DFT results

Formula & Case & Functional & Remark & Energy barrier measured from the adsorbed state [eV] & Apparent activation energy (TS relative to the separated reactants) [eV] & Effective energy barrier including the desorption step (largest climb from any state to any later state) [eV] \\
\hline
low-cristobalite SiO$_{2}$(101) with 4.9 single silanol groups per square nanometre & reaction O-Co(C5H5)* + HCOOH → O-Co(O2CH)* + CpH (co-reactant's ligand exchange; following O-H* + CoCp2 → O-Co(C5H5)* + CpH; the grafted Co is bonded to one O and one OH of the surface), 1.63 nm² cell & RPBE//r2SCAN+rVV10 & r2SCAN+rVV10 missed its lab check on barriers; a lower path may exist; a spin crossing wasn't calculated; its electronic state is in doubt; the reference surface isn't in its lowest form & 0.86 & 0.40 & 0.86 \\